Task: estimate the SCAN+rVV10 result for Th4N4Cl3F (space group No. 8) (remark: doubtful: it includes the strain energy of another functional's geometry).
Answer: E_mix (ref. ThNF and ThNCl, both R-3m) 30.16 meV/atom